[r2SCAN] intermetallic TiTaMn₄ (space group F4̄3m) (remark: doubtful): density = 9.325 g/cm³, mean NN distance = 2.554 Å, lattice parameter a = 6.836 Å, mean distance between the manganese site and the 6 closest atoms = 2.417 Å
[PBEsol] Li2Ga2O3Te (space group C2): density = 3.987 g/cm³, mean NN distance = 1.953 Å, lattice parameter a = 8.861 Å, lattice parameter b = 5.188 Å, lattice parameter c = 6.674 Å, cell angle beta (conventional cell) = 116.7 °
[HSE06] strontium magnesium niobium oxide SrMg₂Nb₂O₈ (space group R3m): density = 4.141 g/cm³, mean NN distance = 1.897 Å, lattice parameter a = 5.948 Å, lattice parameter c = 17.67 Å, mean distance between the niobium site and the 4 closest atoms = 1.844 Å
[PBEsol] Sn₂SSeTe₂ (space group P2): density = 5.497 g/cm³, mean NN distance = 2.623 Å
[HSE06+D3] BiSbTe₃ (space group C2/m): density = 7.038 g/cm³, mean NN distance = 2.868 Å, lattice parameter a = 15.38 Å, lattice parameter b = 4.257 Å, lattice parameter c = 10.34 Å, cell angle beta (conventional cell) = 95.67 °
[r2SCAN] Pb₃Hg₅S₇Se (space group P3m1): density = 6.732 g/cm³, mean NN distance = 2.647 Å, lattice parameter a = 4.252 Å, lattice parameter c = 30.36 Å, mean distance between the lead site and the 4 closest atoms = 2.858 Å
[r2SCAN] intermetallic HfGaIr₂ (space group Fm3̄m): density = 16.71 g/cm³, mean NN distance = 2.733 Å, lattice parameter a = 6.312 Å, mean distance between the gallium site and the 8 closest atoms = 2.733 Å
[rev-vdW-DF2] manganese telluride MnTe₂ (space group R3̄m): density = 6.787 g/cm³, mean NN distance = 2.664 Å, lattice parameter a = 3.766 Å, lattice parameter c = 37.07 Å, mean distance between the tellurium site and the 3 closest atoms = 2.666 Å; vs experiment: MnTe2 (Pa-3): density 6.15 g/cm³ (from lattice constant)
[r2SCAN] rubidium rhodium sulfide RbRhS₂ (space group R3m): density = 4.947 g/cm³, mean NN distance = 2.615 Å, lattice parameter a = 3.691 Å, lattice parameter c = 21.54 Å, mean distance between the rubidium site and the 16 closest atoms = 3.602 Å
[r2SCAN] MgZnSiAl₂ (space group I4mm): density = 3.237 g/cm³, mean NN distance = 2.548 Å, lattice parameter a = 4.034 Å, lattice parameter c = 10.83 Å, mean distance between the silicon site and the 5 closest atoms = 2.505 Å
[PBEsol] Li₂CAs₂ (space group I4/mmm): density = 2.219 g/cm³, mean NN distance = 2.128 Å, lattice parameter a = 5.122 Å, lattice parameter c = 10.02 Å, average distance from the As site to the atoms in its nearest-neighbour shell = 1.770 Å
[rev-vdW-DF2] CdTeSe2 (space group C2/m): density = 6.249 g/cm³, lattice parameter b = 4.029 Å, lattice parameter c = 7.933 Å, cell angle beta (conventional cell) = 117.7 °
[r²SCAN+rVV10] PtGa (space group R-3m): density = 12.81 g/cm³, mean NN distance = 2.502 Å, lattice parameter a = 4.086 Å, lattice parameter c = 14.24 Å, mean distance between the gallium site and the 7 closest atoms = 2.667 Å
[r2SCAN] magnesium tin sulfide MgSnS₂ (space group Pmm2): density = 3.996 g/cm³, mean NN distance = 2.647 Å, lattice parameter a = 3.837 Å, lattice parameter b = 5.593 Å, lattice parameter c = 12.03 Å
[PBEsol] potassium zinc cobalt hydride KZnCoH₆ (space group P312), at 20 GPa: density = 4.384 g/cm³, mean NN distance = 1.639 Å, shortest center-to-vertex distance in the K coordination polyhedron = 2.348 Å, distance from K to its farthest first-shell neighbor = 2.348 Å, ΔV/V_0 = -31.89 %
[r²SCAN+D3(BJ)] C₆H₈N₂Se₂ (space group P2₁/c): density = 2.140 g/cm³, mean NN distance = 1.285 Å, lattice parameter b = 12.30 Å, lattice parameter c = 8.952 Å, cell angle beta (conventional cell) = 95.05 °
[PBEsol] copper cadmium tin sulfide Cu₂CdSnS₄ (space group Pmm2): density = 4.834 g/cm³, mean NN distance = 2.320 Å, lattice parameter a = 3.942 Å, lattice parameter b = 7.818 Å, lattice parameter c = 5.423 Å, mean distance between the sulfur site and the 4 closest atoms = 2.391 Å; vs experiment: Cu2CdSnS4 (tetragonal, I-42m): density 4.77 g/cm³ (calculated from X-ray cell)
[PBEsol] Sn₂Hg₂SSeTe₂ (space group R3m): density = 8.028 g/cm³, mean NN distance = 2.920 Å, lattice parameter a = 4.218 Å, lattice parameter c = 40.46 Å, mean distance between the mercury site and the 6 closest atoms = 2.938 Å
[PBEsol] scandium germanide ScGe₂ (space group C2/m): density = 5.422 g/cm³, mean NN distance = 2.508 Å, lattice parameter a = 5.423 Å, lattice parameter b = 5.423 Å, lattice parameter c = 7.924 Å, cell angle beta (conventional cell) = 90.11 °
[HSE06] vanadium molybdenum chloride VMoCl₆ (space group R3̄): density = 3.352 g/cm³, mean NN distance = 2.402 Å, lattice parameter a = 6.120 Å, lattice parameter c = 16.48 Å, mean distance between the chlorine site and the 2 closest atoms = 2.423 Å
[PBEsol] InSbSTe2 (space group Cm): density = 6.248 g/cm³, mean NN distance = 2.766 Å, lattice parameter a = 18.68 Å, lattice parameter b = 4.211 Å, lattice parameter c = 7.134 Å, cell angle beta (conventional cell) = 97.20 °
[PBEsol] intermetallic CoRh (space group P4/nmm): density = 11.17 g/cm³, mean NN distance = 2.492 Å, lattice parameter a = 2.614 Å, lattice parameter c = 7.045 Å, mean distance between the rhodium site and the 12 closest atoms = 2.616 Å
[PBEsol] gadolinium nickel aluminum germanide Gd₃NiAl₃Ge₂ (space group P6̄2m): density = 7.288 g/cm³, mean NN distance = 2.701 Å, lattice parameter a = 6.916 Å, lattice parameter c = 4.162 Å, mean distance between the gadolinium site and the 11 closest atoms = 3.090 Å
[HSE06] Al₈As₃Sb₅ (space group R3m), R3m order with 38% unlike pairs: density = 4.055 g/cm³, mean NN distance = 2.551 Å, lattice parameter a = 4.233 Å, lattice parameter c = 83.06 Å